Simulation summary

cubic K2TeCl6 | DFT (LDA) | lowest Γ-point phonon frequency excluding acoustic modes (imaginary reported as negative): -55.36 1/cm
Al4TeSe2S, sheet, +2% uniaxial strain in its plane, at right angles to a shortest lattice vector | PET-OMAD-S+D3(BJ) (machine-learned potential) | lowest Γ-point phonon frequency excluding acoustic modes (imaginary reported as negative): 52.03 1/cm
Ba2BiNbO6 (Pmm2) | MACE-MPA-0 (machine-learned potential) | lowest Γ-point phonon frequency excluding acoustic modes (imaginary reported as negative): -190.1 1/cm
tetragonal LaC2 | PET-OMat-S (machine-learned potential) | lowest Γ-point phonon frequency excluding acoustic modes (imaginary reported as negative): 262.1 1/cm
WAl2 (Fm-3m) | DFT-PBE | lowest Γ-point phonon frequency excluding acoustic modes (imaginary reported as negative): 257.2 1/cm
RuNiAl2 (P4/mmm), under uniaxial strain of +1.6% in the [001] direction | RPBE | lowest Γ-point phonon frequency excluding acoustic modes (imaginary reported as negative): 153.2 1/cm
GaBNAs (P-6m2) | PET-MAD-S 1.6+D3(BJ) (machine-learned potential) | lowest Γ-point phonon frequency excluding acoustic modes (imaginary reported as negative): 28.41 1/cm
WMoSe2Te2 (P3m1), -2.4% uniaxial deformation along [1-100], cell otherwise fixed | MACE-MPA-0+D3(BJ) (machine-learned potential) | lowest Γ-point phonon frequency excluding acoustic modes (imaginary reported as negative): 17.66 1/cm